Relaxed structures from a DFT study of these cases:
- C on O's site with added H near the interface of amorphous HfO2 on amorphous In2O3
- C on O's site near the interface of amorphous HfO2 on amorphous In2O3

They can include metastable forms and reference structures, such as a clean host or a free molecule. Learned potentials proposed many of the starting structures, and made any amorphous part.

A periodic cell (CHHf40In52O157, charge +3), relaxed in r2SCAN:
251
Lattice="11 0 0 0 11 0 0 0 26.2338" pbc="T T T"
O 7.811 3.724 0.016
Hf 7.739 8.113 0.225
Hf 5.825 5.342 0.343
O 9.59 7.143 0.253
O 0.064 4.585 0.433
In 1.921 5.646 0.42
O 5.857 9.387 0.356
O 4.067 6.278 0.461
In 9.866 0.255 0.622
O 1.113 0.86 0.575
O 7.77 0.9 0.756
O 2.789 3.65 1.005
O 2.741 9.686 1.081
In 4.146 8.2 1.153
In 5.779 0.289 1.416
In 0.834 2.925 1.438
O 3.845 1.233 1.609
O 6.795 6.928 1.588
O 8.712 9.324 1.691
In 10.818 8.262 1.785
O 9.997 1.995 1.889
In 8.021 2.858 2.039
O 1.668 7.215 1.972
O 5.672 4.529 2.162
In 2.173 0.149 2.434
O 6.172 2.004 2.625
In 4.244 3.021 2.691
O 1.104 4.744 2.954
O 0.232 10.205 3.037
O 8.395 4.646 3.217
O 4.4 7.416 3.185
O 1.496 1.946 3.358
In 6.608 5.924 3.428
In 7.604 9.253 3.394
O 5.714 10.212 3.392
In 2.536 6.317 3.63
In 10.307 5.38 3.75
O 10.339 7.548 3.827
In 10.423 1.368 3.903
O 8.385 1.887 4.029
O 3.542 4.421 4.192
In 6.498 1.017 4.495
O 7.352 7.561 4.452
O 2.761 10.401 4.455
O 4.456 1.892 4.694
In 1.594 3.605 4.747
In 4.326 8.897 4.671
O 10.485 3.36 4.796
In 0.843 9.262 4.818
O 7.841 10.385 5.138
O 2.409 7.847 5.17
In 8.387 3.616 5.37
O 6.499 5.034 5.384
O 1.18 5.535 5.622
O 10.877 0.488 5.74
In 9.043 7.537 5.674
In 4.883 3.756 5.782
O 9.308 5.515 5.768
In 3.12 0.902 6.001
O 6.832 2.401 6.121
O 10.502 8.869 6.433
O 4.988 8.195 6.496
O 1.87 2.553 6.568
In 9.192 10.583 6.665
In 2.581 6.6 6.938
In 6.056 6.411 7.024
O 4.233 5.353 7.075
In 10.754 4.991 7.198
O 7.748 7.88 7.28
O 5.047 10.825 7.338
O 4.426 2.561 7.421
In 0.215 1.731 7.537
O 9.616 3.128 7.466
In 6.203 1.545 7.861
C 3.707 10.812 7.875
H 3.376 9.772 7.972
In 6.176 9.205 8.093
O 7.68 10.955 8.134
O 1.647 4.934 8.188
O 10.271 6.684 8.392
O 10.476 10.974 8.415
O 1.864 7.688 8.542
In 2.961 3.389 8.565
O 7.353 5.033 8.552
In 0.175 8.841 8.621
O 3.659 0.498 9.054
O 5.958 7.305 9.054
In 8.297 6.977 9.156
O 1.314 2.181 9.403
In 8.652 3.522 9.374
O 6.497 2.351 9.717
O 9.372 8.868 9.691
In 0.977 6.013 9.82
O 10.4 4.493 9.9
In 8.859 10.909 9.941
In 5.954 4.542 10.093
O 3.967 4.174 10.171
O 5.933 9.86 10.158
In 2.011 0.527 10.495
O 1.078 9.752 10.519
O 9.302 1.868 10.606
In 5.345 0.772 10.789
In 0.206 3.027 11.126
In 5.47 7.941 11.063
O 3.375 7.314 11.218
O 7.828 7.295 11.183
O 7.745 4.243 11.299
O 0.323 7.114 11.435
O 1.595 4.745 11.571
O 3.547 1.168 11.669
O 5.654 5.892 11.697
In 9.578 8.264 11.817
In 3.62 5.351 12.004
In 1.87 8.484 11.997
O 8.859 10.269 11.994
O 6.692 0.953 12.313
O 0.889 1.438 12.443
In 8.077 2.524 12.409
In 7.57 5.864 12.732
O 10.144 3.689 12.883
In 0.085 5.539 12.967
O 4.448 3.716 13.144
O 5.756 8.682 13.068
In 2.93 2.359 13.274
O 0.099 9.024 13.288
In 10.346 10.959 13.326
O 9.394 6.813 13.428
In 7.122 10.205 13.371
O 3.083 9.107 13.546
O 9.171 1.579 13.971
O 7.123 3.439 14.141
O 3.922 6.115 14.143
O 1.551 3.828 14.186
Hf 10.988 2.654 14.623
O 6.667 6.008 14.585
O 3.577 1.049 14.714
O 0.732 6.418 14.732
Hf 4.488 8.117 14.7
O 8.743 9.392 14.66
Hf 5.364 4.337 14.839
In 2.204 10.459 14.85
O 0.456 0.594 15.033
O 6.844 0.397 15.162
Hf 10.395 8.046 15.153
Hf 2.399 5.54 15.53
Hf 7.877 2.24 15.64
O 9.616 3.673 15.645
O 6.195 8.476 15.733
O 1.171 8.836 15.686
O 3.54 3.879 15.904
O 3.848 9.756 16.076
Hf 4.891 0.638 16.244
O 5.86 2.641 16.279
O 9.182 6.563 16.259
O 3.316 7.203 16.311
Hf 7.11 6.875 16.451
Hf 8.064 10.113 16.515
O 9.123 0.875 16.569
O 0.835 2.46 16.593
O 5.658 5.402 16.726
O 10.021 9.385 16.887
Hf 9.351 4.778 17.31
Hf 0.05 0.802 17.434
O 1.704 5.075 17.359
Hf 2.248 8.555 17.374
O 8.004 3.262 17.484
O 6.241 10.741 17.498
O 3.65 1.206 17.671
Hf 2.528 3.143 17.657
O 7.797 8.404 17.734
O 1.514 10.459 17.814
Hf 6.208 4.027 18.021
O 0.64 7.507 18.092
O 7.628 5.65 18.244
O 4.355 3.501 18.542
O 10.579 4.483 18.789
Hf 9.925 8.638 18.818
O 8.485 10.398 18.812
O 10.045 1.597 19.045
O 1.461 1.695 18.951
Hf 6.57 9.687 19.142
O 3.128 9.08 19.179
O 5.82 7.854 19.322
Hf 2.904 0.176 19.378
Hf 1.19 5.851 19.355
O 3.123 6.303 19.535
O 2.102 3.915 19.633
O 9.025 7.237 19.894
O 4.948 10.712 19.922
Hf 0.211 2.959 20.143
O 6.115 4.48 20.087
Hf 7.131 6.42 20.214
O 10.521 9.936 20.221
Hf 8.929 0.615 20.443
Hf 4.08 3.686 20.523
Hf 4.016 7.702 20.463
O 7.2 1.814 20.598
O 0.478 7.442 20.603
O 3.67 1.716 20.775
O 7.195 10.257 21.068
O 0.272 4.925 21.183
O 1.922 10.784 21.214
O 8.429 5.146 21.264
O 9.569 2.503 21.362
Hf 5.619 0.795 21.523
O 5.469 6.696 21.463
Hf 0.852 9.115 21.698
Hf 7.448 3.509 21.839
Hf 9.898 6.541 21.824
O 1.083 2.482 21.995
O 3.191 4.731 21.976
O 7.804 7.596 22.007
O 2.784 8.111 21.998
O 5.368 2.865 22.152
O 9.346 0.132 22.384
O 10.027 8.536 22.616
O 4.273 10.934 22.735
Hf 2.475 1.084 22.819
Hf 8.074 9.562 22.895
Hf 1.324 4.455 23.003
O 6.452 4.821 23.169
O 0.711 6.494 23.158
Hf 10.239 1.81 23.296
Hf 6.432 6.843 23.348
O 6.808 0.356 23.544
O 8.207 2.82 23.543
Hf 4.448 4.405 23.614
O 6.177 8.871 23.641
O 3.004 2.831 23.815
O 1.182 9.073 23.789
O 0.829 0.629 23.859
O 9.306 6.276 23.894
O 4.516 6.465 23.868
Hf 2.626 7.335 23.942
O 10.776 3.672 24.02
O 2.507 5.233 24.509
Hf 5.045 10.322 24.52
Hf 10.502 7.881 24.649
O 8.621 9.005 24.797
O 3.172 0.439 24.852
O 9.365 1.163 25.036
O 3.554 8.896 24.96
Hf 7.433 1.778 25.094
O 6.906 6.589 25.347
In 9.466 4.781 25.362
O 5.07 3.811 25.466
Hf 1.774 10.137 25.513
O 5.519 1.069 25.63
O 1.312 7.388 25.579
In 3.597 2.227 25.871
O 10.894 9.516 26.23

A periodic cell (CHHf40In52O157, charge +3), relaxed in r2SCAN:
251
Lattice="11 0 0 0 11 0 0 0 26.2338" pbc="T T T"
O 7.808 3.744 0.043
O 9.584 7.142 0.224
Hf 7.738 8.135 0.187
O 5.879 9.425 0.315
Hf 5.82 5.373 0.35
In 1.903 5.66 0.392
O 0.049 4.59 0.465
O 4.062 6.306 0.512
In 9.858 0.266 0.625
O 1.093 0.883 0.584
O 7.77 0.914 0.754
O 2.769 3.676 1.026
In 4.176 8.267 1.108
O 2.73 9.718 1.092
In 5.779 0.334 1.411
In 0.81 2.932 1.461
O 3.829 1.259 1.62
O 6.817 6.982 1.615
O 8.742 9.332 1.645
In 10.795 8.273 1.774
O 9.972 1.986 1.938
O 1.616 7.223 1.919
In 8.012 2.867 2.088
O 5.687 4.561 2.177
In 2.145 0.165 2.446
O 6.184 2.007 2.658
In 4.252 3.074 2.672
O 1.124 4.799 3.013
O 0.247 10.174 3.036
O 4.393 7.562 3.167
O 8.4 4.668 3.259
In 7.579 9.186 3.297
O 5.735 10.208 3.293
O 1.464 1.954 3.359
In 6.634 5.923 3.446
In 2.611 6.37 3.506
In 10.31 5.381 3.808
O 10.258 7.549 3.842
In 10.386 1.371 3.953
O 8.349 1.91 4.125
O 3.566 4.535 4.235
O 7.216 7.598 4.494
In 6.469 0.926 4.553
O 4.424 2.038 4.573
O 2.68 10.435 4.592
In 1.619 3.612 4.747
In 4.374 9.016 4.697
O 10.493 3.379 4.785
In 0.752 9.247 4.851
O 8.002 10.328 4.982
O 2.342 7.821 5.073
O 6.527 5.043 5.428
In 8.394 3.602 5.455
In 8.952 7.546 5.653
O 10.829 0.413 5.757
In 4.948 3.705 5.78
O 1.217 5.437 5.808
In 3.294 0.951 5.916
O 9.339 5.539 5.875
O 5.173 10.732 6.131
O 6.74 2.407 6.184
O 1.835 2.436 6.515
O 4.721 7.89 6.527
O 10.438 8.809 6.51
In 9.095 10.533 6.679
In 2.79 6.569 6.76
In 6.105 6.316 7.133
H 3.447 9.641 7.069
O 4.295 5.127 7.229
In 10.787 5.034 7.327
O 7.658 7.862 7.278
O 4.22 2.311 7.381
O 9.559 3.096 7.386
In 0.162 1.671 7.53
C 2.567 9.688 7.724
In 5.997 1.302 7.776
O 2.035 8.555 7.857
In 5.855 9.289 7.86
O 7.472 10.772 8.075
O 1.833 5.354 8.336
O 10.248 10.984 8.44
In 2.966 3.563 8.495
O 7.336 5.158 8.618
O 10.382 6.766 8.609
In 0.003 8.918 8.729
O 4.669 10.873 8.912
O 5.889 7.592 9.106
In 8.203 7.114 9.224
O 1.496 2.012 9.276
In 8.614 3.407 9.308
O 6.582 2.353 9.512
In 2.545 0.153 9.611
O 10.578 4.171 9.592
O 9.291 8.866 9.861
In 0.805 5.835 10.041
In 8.54 10.822 10.068
O 3.994 4.027 10.21
In 5.976 4.446 10.153
O 1.261 9.668 10.34
O 9.293 1.782 10.589
In 5.507 0.786 10.747
O 6.572 9.974 10.809
In 0.302 2.767 11.083
O 7.815 4.24 11.218
O 3.373 7.313 11.173
In 5.556 7.937 11.167
O 3.527 0.916 11.284
O 7.807 7.225 11.284
O 1.585 4.626 11.601
O 0.31 7.085 11.554
O 5.643 5.831 11.712
In 3.593 5.339 12.006
In 9.521 8.235 11.984
In 1.867 8.509 11.997
O 8.886 10.291 12.147
O 6.606 1.245 12.41
In 8.211 2.58 12.408
O 10.159 3.643 12.739
O 1.026 1.663 12.763
In 7.561 5.754 12.824
In 3.08 2.114 12.942
O 4.373 3.656 13.133
In 0.101 5.46 13.116
O 5.736 8.651 13.151
In 6.979 10.306 13.177
O 0.112 8.997 13.335
O 9.378 6.71 13.505
O 3.081 9.032 13.569
In 10.129 10.79 13.731
O 9.207 1.622 14.003
O 7.177 3.603 14.114
O 3.89 6.074 14.146
O 1.418 4.08 14.299
O 3.657 0.98 14.564
Hf 0.107 2.631 14.582
O 6.539 6.107 14.601
O 8.763 9.336 14.7
Hf 5.307 4.343 14.835
O 0.74 6.521 14.805
Hf 4.508 8.077 14.755
In 2.221 10.449 14.804
O 6.856 0.372 15.099
O 0.472 0.554 15.143
Hf 10.425 8.018 15.26
Hf 7.9 2.266 15.593
O 9.646 3.67 15.601
Hf 2.374 5.54 15.556
O 1.175 8.898 15.74
O 6.189 8.498 15.821
O 3.525 3.875 15.92
O 3.837 9.768 16.08
Hf 4.891 0.638 16.196
O 5.864 2.642 16.204
O 9.169 6.554 16.29
O 3.33 7.209 16.343
O 9.096 0.868 16.544
Hf 7.099 6.871 16.483
Hf 8.025 10.105 16.509
O 0.858 2.454 16.584
O 5.652 5.374 16.737
O 10.018 9.43 16.929
Hf 9.369 4.746 17.277
Hf 0.047 0.79 17.427
O 8.006 3.251 17.448
O 1.691 5.075 17.386
Hf 2.265 8.572 17.391
O 6.231 10.774 17.479
O 3.617 1.2 17.604
Hf 2.527 3.143 17.66
O 7.808 8.407 17.762
O 1.483 10.448 17.904
Hf 6.215 4.005 18.02
O 0.629 7.515 18.073
O 7.628 5.629 18.247
O 4.368 3.457 18.548
O 10.572 4.479 18.787
Hf 9.924 8.656 18.839
O 8.458 10.423 18.821
O 10.039 1.609 19.038
O 1.461 1.714 18.953
Hf 6.552 9.72 19.139
O 3.166 9.098 19.19
Hf 1.179 5.86 19.347
O 5.822 7.878 19.34
Hf 2.901 0.199 19.375
O 3.116 6.312 19.529
O 2.104 3.929 19.645
O 9.034 7.228 19.895
O 4.951 10.785 19.894
Hf 0.208 2.97 20.138
O 6.109 4.492 20.079
Hf 7.134 6.428 20.195
O 10.49 9.961 20.248
Hf 8.924 0.637 20.443
Hf 4.073 3.71 20.523
Hf 4.015 7.699 20.467
O 7.196 1.842 20.603
O 0.476 7.476 20.586
O 3.652 1.743 20.795
O 7.17 10.284 21.074
O 0.263 4.948 21.178
O 1.919 10.803 21.21
O 8.412 5.168 21.281
O 9.568 2.524 21.362
Hf 5.607 0.828 21.517
O 5.471 6.684 21.463
Hf 0.849 9.137 21.696
Hf 7.442 3.528 21.85
Hf 9.892 6.562 21.818
O 1.077 2.506 22.005
O 3.188 4.756 21.987
O 7.798 7.627 21.995
O 2.788 8.128 21.997
O 5.361 2.891 22.156
O 9.33 0.163 22.394
O 10.026 8.557 22.613
O 4.273 10.949 22.732
Hf 2.474 1.105 22.818
Hf 8.064 9.586 22.888
Hf 1.315 4.48 22.997
O 0.707 6.52 23.147
O 6.449 4.829 23.198
Hf 10.238 1.836 23.3
Hf 6.436 6.855 23.333
O 8.21 2.838 23.549
O 6.807 0.369 23.565
Hf 4.443 4.425 23.623
O 6.175 8.882 23.645
O 3.004 2.849 23.826
O 1.192 9.099 23.781
O 0.829 0.65 23.862
O 9.294 6.296 23.885
O 4.518 6.486 23.88
Hf 2.63 7.36 23.937
O 10.773 3.705 24.03
O 2.5 5.256 24.51
Hf 5.056 10.353 24.519
Hf 10.503 7.902 24.634
O 8.627 9.033 24.787
O 3.174 0.456 24.853
O 9.374 1.199 25.049
O 3.556 8.912 24.982
Hf 7.439 1.807 25.109
O 6.895 6.605 25.35
In 9.459 4.815 25.378
O 5.044 3.853 25.495
Hf 1.769 10.16 25.512
O 5.512 1.114 25.631
O 1.306 7.403 25.556
In 3.58 2.247 25.881
O 10.895 9.532 26.215

A periodic cell (CHHf40In52O157, charge +4, net moment 1 μB), relaxed in r2SCAN:
251
Lattice="11 0 0 0 11 0 0 0 26.2338" pbc="T T T"
O 7.829 3.74 0.04
O 9.617 7.132 0.225
Hf 7.755 8.103 0.22
O 5.895 9.382 0.343
O 0.093 4.602 0.415
Hf 5.874 5.319 0.355
In 1.95 5.653 0.371
O 4.101 6.256 0.45
In 9.894 0.26 0.643
O 1.129 0.888 0.606
O 7.813 0.924 0.79
O 2.804 3.64 1.035
In 4.187 8.198 1.083
O 2.747 9.65 1.052
In 5.808 0.282 1.429
In 0.846 2.964 1.443
O 3.856 1.214 1.633
O 6.868 6.882 1.582
In 10.83 8.234 1.745
O 8.742 9.312 1.682
O 10.065 2 1.95
O 1.671 7.17 1.956
In 8.055 2.851 2.071
O 5.666 4.524 2.179
In 2.16 0.107 2.388
O 6.193 2 2.638
In 4.267 3.006 2.718
O 1.11 4.684 2.975
O 0.249 10.169 3.038
O 4.478 7.376 3.113
O 8.408 4.632 3.253
In 6.622 5.906 3.445
In 7.658 9.243 3.402
O 5.752 10.184 3.376
In 2.656 6.248 3.519
O 1.648 1.803 3.651
In 10.323 5.377 3.814
O 10.356 7.537 3.826
In 10.452 1.355 3.949
O 8.401 1.858 4.059
O 3.551 4.393 4.248
O 2.786 10.236 4.373
In 6.516 0.992 4.495
O 7.361 7.553 4.459
In 4.401 8.819 4.622
O 4.496 1.867 4.707
In 0.854 9.04 4.731
O 10.48 3.353 4.793
In 1.568 3.674 4.824
O 2.489 7.707 5.106
O 7.805 10.355 5.182
In 8.389 3.6 5.397
O 6.463 5.005 5.404
In 2.819 0.956 5.53
O 1.059 5.54 5.697
In 9.028 7.529 5.718
O 10.883 0.542 5.796
O 9.272 5.506 5.825
In 4.887 3.67 5.864
O 6.807 2.387 6.145
O 10.514 8.88 6.397
O 5.024 8.167 6.484
O 1.926 2.538 6.588
In 9.194 10.597 6.66
In 2.565 6.53 6.915
In 6.067 6.364 7.055
O 4.23 5.26 7.152
In 10.69 5 7.316
O 7.729 7.886 7.312
O 2.308 10.673 7.338
O 4.52 10.673 7.322
O 4.404 2.388 7.538
O 9.583 3.103 7.473
In 0.236 1.745 7.57
C 3.409 10.303 7.818
In 6.219 1.522 7.89
In 6.118 9.199 8.064
O 7.55 10.893 8.148
O 1.648 4.932 8.217
O 10.395 0.013 8.421
O 10.29 6.766 8.415
O 1.892 7.696 8.495
In 3.002 3.439 8.589
O 7.361 5.095 8.563
In 0.206 8.89 8.56
H 3.384 9.623 8.68
O 5.91 7.342 9.078
In 8.319 7.036 9.179
O 1.377 2.15 9.408
In 8.63 3.531 9.379
O 6.566 2.41 9.719
O 9.413 8.921 9.71
O 10.415 4.521 9.796
In 1.049 6.099 9.823
In 8.887 10.95 9.968
In 5.971 4.638 10.111
O 5.574 9.957 10.054
O 4.001 4.207 10.203
O 1.176 9.731 10.464
O 9.337 1.91 10.64
In 1.834 0.582 10.71
In 5.468 0.885 10.861
In 5.375 7.994 11.042
In 0.227 3.123 11.096
O 3.304 7.301 11.18
O 7.803 7.379 11.185
O 7.759 4.319 11.318
O 0.303 7.131 11.446
O 3.579 1.286 11.453
O 1.591 4.793 11.561
O 5.635 5.966 11.716
In 9.577 8.303 11.817
In 3.62 5.368 12.026
In 1.851 8.486 12.028
O 8.818 10.291 12.026
O 6.741 1.022 12.399
In 8.141 2.611 12.438
O 1.006 1.584 12.461
In 7.542 5.957 12.739
O 10.161 3.724 12.871
In 0.08 5.579 12.979
O 5.729 8.707 13.036
O 4.489 3.727 13.138
In 2.969 2.386 13.23
O 0.1 9.037 13.299
O 9.385 6.854 13.444
In 7.071 10.212 13.399
O 3.097 9.119 13.537
In 10.14 10.846 13.605
O 9.197 1.639 13.998
O 3.905 6.134 14.133
O 7.154 3.472 14.178
O 1.576 3.887 14.186
O 3.625 1.042 14.643
Hf 0.034 2.683 14.612
O 6.632 6.047 14.59
Hf 4.492 8.127 14.711
O 8.759 9.442 14.661
O 0.725 6.424 14.763
In 2.217 10.479 14.834
Hf 5.385 4.343 14.855
O 0.482 0.621 15.031
O 6.864 0.408 15.181
Hf 10.411 8.015 15.188
Hf 2.412 5.539 15.531
Hf 7.901 2.256 15.661
O 9.653 3.682 15.659
O 6.23 8.511 15.699
O 1.178 8.861 15.68
O 3.558 3.885 15.904
O 3.856 9.773 16.065
Hf 4.9 0.654 16.24
O 5.876 2.647 16.289
O 9.164 6.565 16.259
O 3.334 7.221 16.308
Hf 7.104 6.888 16.469
O 9.152 0.865 16.565
O 0.872 2.478 16.582
Hf 8.055 10.12 16.551
O 5.667 5.403 16.738
O 10.001 9.334 16.88
Hf 9.361 4.786 17.319
Hf 0.076 0.842 17.448
O 1.727 5.087 17.364
Hf 2.256 8.57 17.369
O 8.026 3.264 17.499
O 6.236 10.758 17.511
O 3.643 1.211 17.651
Hf 2.548 3.159 17.668
O 7.771 8.41 17.744
O 1.5 10.466 17.827
Hf 6.224 4.028 18.036
O 0.652 7.508 18.071
O 7.636 5.655 18.25
O 4.374 3.494 18.549
O 10.598 4.493 18.787
Hf 9.951 8.642 18.832
O 8.494 10.405 18.806
O 10.053 1.619 19.049
O 1.473 1.714 18.952
O 3.137 9.094 19.17
Hf 6.573 9.697 19.156
Hf 1.207 5.86 19.35
O 5.824 7.865 19.323
Hf 2.914 0.187 19.384
O 3.139 6.31 19.528
O 2.117 3.927 19.64
O 9.031 7.248 19.889
O 4.952 10.722 19.93
O 6.125 4.488 20.094
Hf 0.222 2.974 20.153
Hf 7.137 6.428 20.219
O 10.53 9.959 20.222
Hf 8.941 0.627 20.447
Hf 4.094 3.698 20.531
Hf 4.027 7.712 20.454
O 7.212 1.827 20.601
O 0.478 7.464 20.576
O 3.683 1.727 20.776
O 7.208 10.272 21.07
O 0.284 4.939 21.181
O 1.934 10.801 21.212
O 8.441 5.152 21.259
O 9.582 2.513 21.371
Hf 5.629 0.812 21.525
O 5.475 6.704 21.459
Hf 0.863 9.13 21.685
Hf 7.464 3.518 21.848
Hf 9.905 6.55 21.816
O 1.097 2.492 22.002
O 3.202 4.737 21.985
O 7.813 7.602 22.001
O 2.791 8.125 21.981
O 5.379 2.874 22.157
O 9.358 0.144 22.39
O 10.039 8.546 22.604
O 4.287 10.95 22.74
Hf 2.491 1.097 22.829
Hf 8.087 9.569 22.896
Hf 1.332 4.463 23
O 0.726 6.509 23.147
O 6.465 4.829 23.17
Hf 10.253 1.818 23.308
Hf 6.437 6.853 23.345
O 6.824 0.367 23.556
O 8.219 2.827 23.557
Hf 4.463 4.407 23.623
O 6.192 8.882 23.633
O 3.02 2.835 23.83
O 1.2 9.087 23.767
O 0.849 0.64 23.873
O 9.321 6.284 23.879
O 4.523 6.471 23.857
Hf 2.642 7.344 23.916
O 10.784 3.686 24.02
O 2.518 5.242 24.503
Hf 5.073 10.337 24.516
Hf 10.517 7.889 24.628
O 8.639 9.004 24.792
O 3.194 0.441 24.866
O 3.579 8.897 24.941
O 9.388 1.178 25.056
Hf 7.457 1.79 25.113
O 6.913 6.591 25.338
In 9.478 4.803 25.364
O 5.092 3.8 25.47
Hf 1.794 10.123 25.488
O 1.337 7.419 25.562
O 5.55 1.066 25.656
In 3.622 2.221 25.892
O 10.916 9.53 26.22

A periodic cell (CHHf40In52O157, charge +4, net moment 1 μB), relaxed in r2SCAN:
251
Lattice="11 0 0 0 11 0 0 0 26.2338" pbc="T T T"
O 7.813 3.745 0.045
O 10.903 9.512 0.005
O 9.596 7.129 0.241
Hf 7.746 8.111 0.218
Hf 5.864 5.327 0.348
In 1.933 5.628 0.414
O 5.88 9.387 0.372
O 0.073 4.57 0.451
O 4.092 6.257 0.474
In 9.862 0.252 0.628
O 1.11 0.852 0.597
O 7.773 0.908 0.763
O 2.796 3.645 1.027
In 4.161 8.195 1.121
O 2.751 9.682 1.116
In 5.789 0.291 1.44
In 0.832 2.914 1.461
O 3.854 1.234 1.638
O 6.834 6.915 1.596
O 8.743 9.332 1.667
In 10.828 8.247 1.792
O 9.987 1.979 1.929
O 1.661 7.184 1.961
In 8.011 2.844 2.078
O 5.7 4.509 2.172
In 2.186 0.148 2.464
O 6.195 1.965 2.681
In 4.273 3.03 2.708
O 1.11 4.714 2.987
O 0.288 10.154 3.055
O 4.412 7.411 3.17
O 8.384 4.628 3.275
In 7.62 9.232 3.348
O 1.481 1.928 3.365
In 6.579 5.931 3.443
O 5.73 10.194 3.406
In 2.555 6.299 3.602
In 10.319 5.357 3.777
O 10.268 7.511 3.803
In 10.414 1.36 3.937
O 8.379 1.875 4.109
O 3.554 4.447 4.237
O 7.242 7.6 4.469
In 6.501 0.951 4.586
In 4.368 8.892 4.649
O 2.809 10.421 4.554
O 4.488 1.979 4.667
In 1.624 3.562 4.767
O 10.506 3.341 4.86
In 0.865 9.282 4.861
O 2.396 7.821 5.141
O 7.978 10.342 5.075
In 8.383 3.629 5.376
O 6.441 5.093 5.415
In 8.992 7.551 5.62
O 10.911 0.438 5.742
O 1.167 5.485 5.658
In 4.905 3.721 5.839
O 9.283 5.528 5.793
In 3.385 0.872 6.022
O 6.794 2.501 6.159
O 10.501 8.821 6.437
O 1.958 2.398 6.538
O 4.789 8.096 6.55
O 5.322 10.871 6.584
In 9.223 10.547 6.672
In 2.587 6.535 6.898
In 6.03 6.383 7.08
In 10.717 5.007 7.226
O 4.22 5.208 7.211
O 7.699 7.918 7.229
H 3.496 9.148 7.364
In 0.238 1.73 7.503
O 4.351 2.299 7.511
O 9.617 3.113 7.487
C 3.111 10.156 7.718
In 6.24 1.427 7.801
In 6.112 9.301 7.902
O 1.623 4.915 8.2
O 7.721 10.921 8.162
O 10.252 6.708 8.424
O 10.517 10.973 8.408
O 1.868 7.689 8.475
In 2.977 3.417 8.561
O 7.328 5.098 8.57
In 0.149 8.806 8.603
O 3.086 10.555 8.832
O 5.941 7.444 9.003
In 8.256 7.063 9.134
O 1.363 2.131 9.382
In 8.633 3.54 9.37
O 6.537 2.369 9.627
O 9.362 8.899 9.686
In 0.992 6.04 9.819
O 10.394 4.508 9.87
O 5.621 10.02 9.912
In 8.964 10.944 9.962
In 5.942 4.541 10.094
O 3.969 4.137 10.194
O 9.332 1.901 10.62
O 0.983 9.74 10.565
In 1.835 0.539 10.669
In 5.462 0.882 10.822
In 5.35 8.026 10.944
In 0.234 3.083 11.098
O 3.286 7.322 11.131
O 7.785 7.369 11.155
O 7.71 4.258 11.309
O 3.575 1.241 11.443
O 0.279 7.105 11.431
O 1.585 4.78 11.56
O 5.606 5.972 11.603
In 9.556 8.276 11.812
In 3.608 5.38 11.99
In 1.816 8.466 12.014
O 8.826 10.273 12.015
O 6.741 0.996 12.36
O 1.019 1.564 12.442
In 8.149 2.576 12.447
In 7.488 5.947 12.684
O 10.153 3.686 12.873
O 5.686 8.729 12.928
In 0.049 5.553 12.971
O 4.491 3.73 13.11
In 2.978 2.369 13.198
O 0.072 8.975 13.317
O 9.342 6.806 13.414
In 7.059 10.186 13.389
O 3.07 9.135 13.5
In 10.142 10.804 13.606
O 9.201 1.598 14.002
O 3.812 6.159 14.053
O 7.159 3.412 14.19
O 1.575 3.861 14.17
O 6.542 6.007 14.515
O 3.637 1.036 14.627
Hf 0.035 2.66 14.606
Hf 4.461 8.104 14.634
O 8.759 9.418 14.654
Hf 5.39 4.274 14.845
O 0.688 6.38 14.775
In 2.216 10.478 14.818
O 0.484 0.607 15.019
O 6.869 0.377 15.168
Hf 10.398 7.984 15.195
Hf 2.404 5.518 15.507
O 6.217 8.487 15.549
Hf 7.911 2.207 15.677
O 9.651 3.636 15.672
O 1.163 8.866 15.686
O 3.559 3.868 15.885
O 3.84 9.756 16.057
Hf 4.898 0.636 16.238
O 9.104 6.514 16.213
O 5.874 2.611 16.29
O 3.346 7.201 16.269
Hf 7.07 6.87 16.413
Hf 8.048 10.067 16.55
O 9.169 0.808 16.579
O 0.889 2.467 16.573
O 5.675 5.362 16.709
O 9.931 9.166 16.909
Hf 9.337 4.771 17.314
Hf 2.296 8.572 17.342
O 1.753 5.075 17.361
Hf 0.082 0.862 17.469
O 8.019 3.235 17.51
O 6.253 10.784 17.512
O 3.614 1.175 17.637
Hf 2.554 3.15 17.666
O 7.565 8.395 17.679
O 1.422 10.419 17.888
Hf 6.226 4.013 18.04
O 0.716 7.483 18.06
O 7.619 5.648 18.244
O 4.379 3.465 18.547
O 10.599 4.5 18.769
O 8.527 10.322 18.82
Hf 10.085 8.642 18.917
O 1.469 1.713 18.957
O 10.041 1.624 19.051
O 3.153 9.082 19.161
Hf 6.572 9.691 19.152
Hf 1.223 5.854 19.336
Hf 2.908 0.177 19.4
O 5.803 7.882 19.393
O 2.116 3.922 19.635
O 3.153 6.289 19.558
O 9.015 7.293 19.866
O 4.949 10.734 19.924
O 6.119 4.492 20.088
Hf 0.214 2.984 20.155
Hf 7.131 6.438 20.212
O 10.553 10.007 20.295
Hf 8.937 0.613 20.452
Hf 4.09 3.702 20.531
O 0.451 7.519 20.541
Hf 4.018 7.706 20.486
O 7.209 1.829 20.601
O 3.674 1.729 20.779
O 7.202 10.278 21.071
O 0.281 4.963 21.166
O 1.953 10.791 21.232
O 8.438 5.169 21.256
O 9.576 2.519 21.368
Hf 5.622 0.815 21.524
O 5.467 6.676 21.477
Hf 0.876 9.14 21.744
Hf 7.46 3.525 21.845
Hf 9.896 6.57 21.827
O 1.094 2.51 21.999
O 3.195 4.735 21.987
O 7.81 7.609 22.005
O 2.784 8.129 22.015
O 5.375 2.882 22.15
O 9.326 0.164 22.403
O 10.033 8.559 22.626
Hf 2.483 1.107 22.838
O 4.283 10.956 22.75
Hf 8.072 9.582 22.909
Hf 1.324 4.482 22.998
O 0.729 6.534 23.123
O 6.464 4.828 23.18
Hf 10.239 1.834 23.31
Hf 6.433 6.851 23.347
O 8.207 2.829 23.55
O 6.813 0.362 23.568
Hf 4.456 4.413 23.623
O 6.179 8.88 23.647
O 3.021 2.839 23.833
O 1.198 9.092 23.82
O 0.83 0.647 23.856
O 9.327 6.287 23.886
O 4.52 6.474 23.879
O 10.776 3.704 24.018
Hf 2.635 7.346 23.961
O 2.505 5.243 24.508
Hf 5.055 10.339 24.53
Hf 10.509 7.897 24.656
O 8.63 9.018 24.804
O 3.175 0.446 24.869
O 3.567 8.897 24.998
O 9.374 1.194 25.056
Hf 7.435 1.797 25.112
O 6.915 6.591 25.344
In 9.475 4.809 25.386
O 5.087 3.809 25.471
O 1.311 7.372 25.579
Hf 1.785 10.149 25.55
O 5.523 1.075 25.652
In 3.611 2.233 25.891
